First-principles data

| compound | space group | system | theory | remark | result |
|---|---|---|---|---|---|
| trigonal ScHfN (11-20) | P3m1 | 6.4-Å-thick slab | rMS-RPBEl | - | DOS within ~0.2 eV of E_F 0.877 states/eV per atom |
| tetragonal Ni2AuCu (110) | P4mm | 3.8-Å-thick slab | MACE-MPA-0 (machine-learned potential) | - | E_surf 1.5 J m⁻² |
| orthorhombic YPdGa (001) | Pnma | 11.3-Å-thick slab | PET-MAD-S 1.6 (machine-learned potential) | - | E_surf 1.6 J m⁻² |
| hexagonal FeCoPt (11-20) | P-6m2 | 10.2-Å-thick slab | EAM (force field) | - | E_surf 2.3 J m⁻² |
| hexagonal CaCuAs (11-20) | P-6m2 | 10.2-Å-thick slab | r2SCAN+rVV10 | - | DOS within ~0.2 eV of E_F 0.129 states/eV per atom |
| tetragonal FeCo3Pt4 | I4/mmm | Cu_Co defect (next to 4 Co and 8 Pt), substitution level 1/12 | DFT-PBEsol | - | unit-cell parameter a 5.343 Å; lattice constant c 7.348 Å; average distance from the dopant site to its 12 nearest neighbors 2.670 Å; lattice volume change on a per-atom basis 0.176 % |
| monoclinic SrBi2O4 | C2/m | As_O defect (site 3 of 4), substitution level 1/16 | DD-r2SCANH | doubtful | calculated largest spacing between adjacent energy levels near the Fermi level 1.741 eV |
| triclinic Sc6GeAs2Te3 | P-1 | V_Te^{×} defect (site 1 of 2), 36-atom supercell | DFT-r2SCAN | - | mean radial displacement of the defect's first coordination shell (positive outward) 0.004 Å; largest displacement magnitude among host-lattice atoms 0.047 Å |
| monoclinic Ag2Cr2SiS6 (010) | C2/m | 10.2-Å-thick slab | WC | not the ground state | E_vac − E_CBM 4.5 eV |
| trigonal MgScPt | P31m | - | DFT-r2SCAN | - | DOS within ~0.4 eV of E_F 0.705 states/eV per atom |
| trigonal SnSb11 | P3m1 | Ga_Sn defect, substitution level 1/4 | DFT-PBEsol | - | DOS within ~0.4 eV of E_F 0.333 states/eV per atom |
| orthorhombic BaPtAl2 (001) | Cmcm | 14.6-Å-thick slab | DFT-r2SCAN | - | average distance from each atom to its closest neighbor 2.723 Å; film thickness t from the outermost nuclear positions 13.19 Å; shortest interatomic distance 2.480 Å |
| monoclinic Mn2CoBi3S6 | C2/m | - | HISS | - | DOS within ~0.4 eV of E_F 0.260 states/eV per atom; spin polarization around the Fermi energy 51.91 %; highest spin magnetic moment among all atomic sites 4.227 μ_B |
| orthorhombic Ag2GeS3 | Cmc21 | B_Ge defect, substitution level 1/6 | DFT-HSE06 | doubtful: it includes the strain energy of another functional's geometry | ΔE_sub 1.2 eV |
| tetragonal U2O2Te (101) | I4/mmm | 7.4-Å-thick slab | DFT-r2SCAN | doubtful: it includes the strain energy of another functional's geometry | E_surf 0.8 J m⁻² |
| rhombohedral Ba2PtGa (11-20) | R3m | 9.0-Å-thick slab | DFT-HSE06 | doubtful: it includes the strain energy of another functional's geometry | E_surf 0.5 J m⁻² |